We ran HSE06 hybrid DFT on the H_i–Mg_Hf center in ferroelectric orthorhombic HfO2 (charge 0, spin 1/2, about C1 symmetry, nucleus: O with 1 Mg at 2.10 Å and 2 Hf at 2.24 to 2.27 Å, with the most spin) (remark: this charge is never the stable one; the electron may be partly the host's own) and found that its ¹⁷O A-tensor eigenvalue of smallest magnitude is 78.1 MHz, its ¹⁷O HFC principal value A_ii (second largest in magnitude) is 79.5 MHz, its ¹⁷O principal hyperfine coupling constant (largest in magnitude) is -300 MHz and its core-polarization contribution to the ¹⁷O isotropic hyperfine coupling constant is 107 MHz.